| Compound | Symmetry | System | experiment | Method | Remark | Result |
|---|---|---|---|---|---|---|
| LaCu$_{4}$Zn$_{2}$ | I4/mmm | - | - | LDA | - | density of states within about 0.2 eV of the Fermi level 0.396 states/eV per atom |
| Hg$_{2}$Cu$_{3}$ | C2/m | - | - | r2SCAN | - | volume 15 Å³/atom |
| SrPdH$_{6}$ | R$\bar{3}$m | - | - | PBEsol | - | volume 10 Å³/atom |
| PtTiTe$_{3}$S | P3m1 | - | - | r2SCAN+D3(BJ) | - | bulk modulus 37 GPa |
| SrAlInSnO$_{6}$ | R3 | - | - | LDA | doubtful: it includes the strain energy of another functional's geometry | formation energy -2.6 eV/atom |
| rhombohedral elemental sulfur | - | at 1 GPa | S (Fddd) at ambient pressure: refractive index = 2.038 (native sulphur) | HSE06+BSE | - | binding energy of the lowest direct exciton 0.667 eV; refractive index at 589 nm with excitons 2.536 |
| ZrReSn2S8 | C2/m | - | - | r2SCAN+D3(BJ)-ATM+SOC | - | density of states within about 0.4 eV of the Fermi level 0.439 states/eV per atom |
| PbWF6 | P312 | - | - | r2SCAN | - | density of states within about 0.2 eV of the Fermi level 1.751 states/eV per atom |
| NiAl | P213 | - | - | PET-OMAD-S (machine-learned potential) | without LO-TO splitting | highest zone-center phonon 388 cm-1 |
| magnesium telluride (MgTe) | R$\bar{3}$m | - | - | HSE06+D3 | without LO-TO splitting | highest zone-center phonon 260 cm-1 |
| ScGaAl$_{2}$N$_{4}$ | Cmmm | ε_[100] = +0.75%, uniaxial | - | PET-OMAD-S (machine-learned potential) | - | volume 9 Å³/atom |
| Sr2MgAg | R3m | - | - | PBEsol | without LO-TO splitting | highest zone-center phonon 242 cm-1 |